DFT results

[HSE06 on r2SCAN geometries] amorphous 2:1:1 indium-gallium-zinc oxide, O atom (bonded to 3 In and 1 Ga; 3.44 Å from the defect) at an O vacancy with one H 2.6 Å away (charge -1; as H on metal; the missing O was bonded to 1 In, 1 Ga and 2 Zn; the metals nearest to the vacant site are Ga at 1.6 Å, In at 1.7 Å, Zn at 2.2 Å, Zn at 2.3 Å and Zn at 3.6 Å) (remark: such values missed their lab check; a learned potential made the glass; metals trap two of the electrons, and in HSE06 such forms are almost never as stable as charge +1): ¹⁷O quadrupolar coupling constant C_Q = -2.95 MHz
[DFT-r2SCAN] amorphous In-Ga-Zn oxide (In:Ga:Zn = 5:1:6), O atom (bonded to 2 In and 2 Zn; 3.77 Å from the defect) at interstitial H (charge -1; as a hydroxyl; nearest metals Zn at 2.3 Å, Zn at 2.4 Å, Zn at 2.5 Å, In at 2.9 Å and Zn at 2.9 Å) (remark: such values missed their lab check; a learned potential made the glass; it may ionize in a larger cell; metals trap two of the electrons, and in HSE06 such forms are almost never as stable as charge +1; includes a lasting rearrangement of the glass): ¹⁷O quadrupolar coupling constant C_Q = 3.77 MHz, electric-field-gradient (EFG) asymmetry η = 0.69
[DFT-r2SCAN] amorphous 2:1:3 indium-gallium-zinc oxide, O atom (bonded to 2 In and 1 Ga; 2.86 Å from the defect) at an O vacancy holding two H (charge 0; as two H on metals; the missing O was bonded to 3 In and 1 Zn; nearest metals In at 2.0 Å, In at 2.1 Å, Zn at 2.5 Å, In at 2.6 Å and Zn at 3.2 Å) (remark: such values missed their lab check; a learned potential made the glass): ¹⁷O quadrupolar coupling constant C_Q = 4.39 MHz, electric-field-gradient (EFG) asymmetry η = 0.66
[HSE06 on r2SCAN geometries] amorphous In-Ga-Zn oxide (In:Ga:Zn = 2:3:1), O atom (bonded to 1 In and 2 Ga at 1.84 to 2.08 Å), defect-free, quenched sample 6 (remark: such values missed their lab check; a learned potential made the glass; the sign means little, as η is near 1): ¹⁷O quadrupolar coupling constant C_Q = 3.93 MHz
[DFT-r2SCAN] amorphous ternary oxide containing indium and zinc in a mole ratio of 2 to 1, O atom (bonded to 4 Zn; 3.10 Å from the defect) at two interstitial H from a split H2 (charge 0; as one H on metal and a hydroxyl; the metals nearest to either H are Zn at 1.6 Å, Zn at 1.7 Å, In at 2.6 Å, Zn at 2.6 Å and In at 2.6 Å) (remark: such values missed their lab check; a learned potential made the glass): ¹⁷O quadrupolar coupling constant C_Q = 2.54 MHz, electric-field-gradient (EFG) asymmetry η = 0.53
[DFT-r2SCAN] amorphous In-Ga oxide (In:Ga = 1:5), O atom (bonded to 3 Ga; 3.36 Å from the defect) at an O vacancy (charge 0; the missing O was bonded to 1 In and 2 Ga; nearest metals In at 1.8 Å, Ga at 1.8 Å, Ga at 3.0 Å, Ga at 3.1 Å and Ga at 3.5 Å) (remark: such values missed their lab check; a learned potential made the glass): ¹⁷O quadrupolar coupling constant C_Q = 5.93 MHz, electric-field-gradient (EFG) asymmetry η = 0.60
[LAK on r2SCAN geometries] amorphous In-Ga-Zn oxide (In:Ga:Zn = 1:3:6), O atom (neighbours Ga at 1.78 Å (which has 4 O), Zn at 1.89 Å (4 O), Zn at 1.94 Å (4 O); H at 2.30 Å; 2.3 Å from the defect) at interstitial H (charge -1; as H on metal; nearest metals Zn at 1.6 Å, Zn at 1.8 Å, Zn at 2.6 Å, Ga at 2.9 Å and Ga at 3.4 Å) (remark: such values missed their lab check; a learned potential made the glass; usually not the lowest form at this charge; includes a lasting rearrangement of the glass): ¹⁷O quadrupolar coupling constant C_Q = 5.16 MHz, electric-field-gradient (EFG) asymmetry η = 0.42
[DFT-r2SCAN] amorphous In-Zn oxide (In:Zn = 5:1), O atom (bonded to 4 In at 2.13 to 2.23 Å), defect-free, quenched sample 5 (remark: such values missed their lab check; a learned potential made the glass): ¹⁷O quadrupolar coupling constant C_Q = 2.08 MHz, electric-field-gradient (EFG) asymmetry η = 0.55
[LAK on r2SCAN geometries] amorphous ternary oxide containing indium and gallium in a mole ratio of 1 to 2, O atom (bonded to 1 In and 2 Ga; to 2 In and 1 Ga without the defect; 3.35 Å from the defect) at interstitial H (charge -1; as a hydroxyl; nearest metals Ga at 2.5 Å, In at 2.7 Å, Ga at 3.1 Å, In at 3.2 Å and Ga at 3.2 Å) (remark: such values missed their lab check; a learned potential made the glass; the structure isn't a minimum in HSE06; metals trap two of the electrons, and in HSE06 such forms are almost never as stable as charge +1; includes a lasting rearrangement of the glass): ¹⁷O quadrupolar coupling constant C_Q = 5.11 MHz
[LAK on r2SCAN geometries] amorphous 3:2:1 indium-gallium-zinc oxide, O atom (bonded to 2 In and 2 Ga; 2.82 Å from the defect) at an O vacancy holding two H (charge 0; as two H on metals; the missing O was bonded to 2 In, 1 Ga and 1 Zn; nearest metals Zn at 1.7 Å, Ga at 2.0 Å, In at 2.8 Å, In at 2.8 Å and In at 3.2 Å) (remark: such values missed their lab check; a learned potential made the glass; includes a lasting rearrangement of the glass): ¹⁷O quadrupolar coupling constant C_Q = 4.76 MHz
[DFT-r2SCAN] amorphous 10:1:1 indium-gallium-zinc oxide, O atom (bonded to 3 In; 3.08 Å from the defect) at an O vacancy (charge 0; the missing O was bonded to 2 In and 1 Ga; nearest metals In at 1.7 Å, Ga at 1.8 Å, In at 2.6 Å, Zn at 3.7 Å and Ga at 3.8 Å) (remark: such values missed their lab check; a learned potential made the glass): ¹⁷O quadrupolar coupling constant C_Q = 5.46 MHz, electric-field-gradient (EFG) asymmetry η = 0.33
[DFT-r2SCAN] amorphous ternary oxide containing gallium and zinc in a mole ratio of 1 to 2, O atom (bonded to 2 Ga and 1 Zn; 3.28 Å from the defect) at interstitial H (charge -1; as a hydroxyl; nearest metals Ga at 2.3 Å, Zn at 2.4 Å, Zn at 2.6 Å, Zn at 2.7 Å and Zn at 3.0 Å) (remark: such values missed their lab check; a learned potential made the glass; metals trap two of the electrons, and in HSE06 such forms are almost never as stable as charge +1; includes a lasting rearrangement of the glass): ¹⁷O quadrupolar coupling constant C_Q = 4.68 MHz, electric-field-gradient (EFG) asymmetry η = 0.21
[HSE06 on r2SCAN geometries] amorphous ternary oxide containing gallium and zinc in a mole ratio of 1 to 1, O atom (bonded to 2 Ga and 1 Zn at 1.81 to 2.27 Å), undefected host, quenched structure no. 7 (remark: such values missed their lab check; a learned potential made the glass; the sign means little, as η is near 1): ¹⁷O quadrupolar coupling constant C_Q = 4.64 MHz
[HSE06 on r2SCAN geometries] amorphous In-Ga oxide (In:Ga = 2:1), O atom (bonded to 2 In and 1 Ga at 1.83 to 2.20 Å), defect-free, quenched sample 7 (remark: such values missed their lab check; a learned potential made the glass): ¹⁷O quadrupolar coupling constant C_Q = 4.90 MHz
[LAK on r2SCAN geometries] amorphous Ga2O3, O atom (bonded to 3 Ga; 2.84 Å from the defect) at interstitial H (charge -1; as H on metal; nearest metals Ga at 1.5 Å, Ga at 2.6 Å, Ga at 3.4 Å, Ga at 3.4 Å and Ga at 3.5 Å) (remark: such values missed their lab check; a learned potential made the glass; usually not the lowest form at this charge): ¹⁷O quadrupolar coupling constant C_Q = 4.67 MHz
[DFT-r2SCAN] amorphous In-Ga oxide (In:Ga = 1:1), O atom (bonded to 2 In and 2 Ga; 3.72 Å from the defect) at an O vacancy with one H 2.4 Å away (charge -1; as H on metal; the missing O was bonded to 1 In and 2 Ga; the metals nearest to the vacant site are Ga at 1.3 Å, In at 1.9 Å, Ga at 2.2 Å, Ga at 3.6 Å and In at 3.6 Å) (remark: such values missed their lab check; a learned potential made the glass; metals trap two of the electrons, and in HSE06 such forms are almost never as stable as charge +1): ¹⁷O quadrupolar coupling constant C_Q = 3.16 MHz, electric-field-gradient (EFG) asymmetry η = 0.45
[HSE06 on r2SCAN geometries] amorphous 1:2:1 indium-gallium-zinc oxide, O atom (bonded to 2 In and 2 Ga; 3.55 Å from the defect) at an O vacancy holding one H (charge +1; as H on metal; the missing O was bonded to 2 In, 1 Ga and 1 Zn; nearest metals Zn at 2.0 Å, In at 2.2 Å, In at 2.3 Å, Ga at 2.5 Å and In at 3.3 Å) (remark: such values missed their lab check; a learned potential made the glass): ¹⁷O quadrupolar coupling constant C_Q = 2.27 MHz
[HSE06 on r2SCAN geometries] amorphous ternary oxide containing gallium and zinc in a mole ratio of 5 to 1, O atom (bonded to 3 Ga and 1 Zn; 3.38 Å from the defect) at an O vacancy (charge +2; the missing O was bonded to 2 Ga and 1 Zn; nearest metals Ga at 1.8 Å, Zn at 2.4 Å, Ga at 2.5 Å, Ga at 3.2 Å and Ga at 3.5 Å) (remark: such values missed their lab check; a learned potential made the glass): ¹⁷O quadrupolar coupling constant C_Q = -3.27 MHz
[LAK on r2SCAN geometries] amorphous 1:3:2 indium-gallium-zinc oxide, O atom (bonded to 2 Ga and 1 Zn; 2.80 Å from the defect) at interstitial H (charge +1; as a hydroxyl; nearest metals Ga at 2.3 Å, Zn at 2.4 Å, Zn at 2.4 Å, Ga at 2.7 Å and Zn at 2.7 Å) (remark: such values missed their lab check; a learned potential made the glass): ¹⁷O quadrupolar coupling constant C_Q = 5.93 MHz
[DFT-r2SCAN] amorphous Ga-Zn oxide (Ga:Zn = 2:1), O atom (bonded to 2 Ga and 1 Zn at 1.82 to 1.95 Å), defect-free, quenched sample 5 (remark: such values missed their lab check; a learned potential made the glass): ¹⁷O quadrupolar coupling constant C_Q = 5.27 MHz, electric-field-gradient (EFG) asymmetry η = 0.70
[HSE06 on r2SCAN geometries] amorphous 3:1:1 indium-gallium-zinc oxide, O atom (bonded to 1 In, 1 Ga and 1 Zn; 3.06 Å from the defect) at an O vacancy (charge 0; the missing O was bonded to 2 In and 1 Ga; nearest metals In at 1.6 Å, Ga at 1.7 Å, In at 2.2 Å, In at 3.1 Å and Zn at 3.5 Å) (remark: such values missed their lab check; a learned potential made the glass): ¹⁷O quadrupolar coupling constant C_Q = 4.81 MHz
[HSE06 on r2SCAN geometries] amorphous 2:1:2 indium-gallium-zinc oxide, O atom (bonded to 2 In and 1 Zn; to 3 In and 1 Zn without the defect; 3.35 Å from the defect) at an O vacancy (charge 0; the missing O was bonded to 2 In, 1 Ga and 1 Zn; nearest metals Zn at 1.5 Å, Ga at 1.6 Å, In at 2.7 Å, In at 2.7 Å and Zn at 3.2 Å) (remark: such values missed their lab check; a learned potential made the glass): ¹⁷O quadrupolar coupling constant C_Q = 5.37 MHz
[LAK on r2SCAN geometries] amorphous ternary oxide containing indium and gallium in a mole ratio of 3 to 1, O atom (bonded to 3 In and 1 Ga; 3.22 Å from the defect) at interstitial H (charge -1; as a hydroxyl; nearest metals Ga at 2.3 Å, In at 2.4 Å, Ga at 2.6 Å, In at 2.6 Å and In at 3.4 Å) (remark: such values missed their lab check; a learned potential made the glass; it may ionize in a larger cell; metals trap two of the electrons, and in HSE06 such forms are almost never as stable as charge +1; the sign means little, as η is near 1): ¹⁷O quadrupolar coupling constant C_Q = 1.76 MHz
[HSE06 on r2SCAN geometries] amorphous ternary oxide containing indium and zinc in a mole ratio of 1 to 1, O atom (bonded to 1 In and 3 Zn; 2.96 Å from the defect) at an O vacancy (charge +2; the missing O was bonded to 4 In; nearest metals In at 2.3 Å, In at 2.5 Å, In at 2.7 Å, In at 2.8 Å and Zn at 3.1 Å) (remark: such values missed their lab check; a learned potential made the glass; includes a lasting rearrangement of the glass): ¹⁷O quadrupolar coupling constant C_Q = 2.49 MHz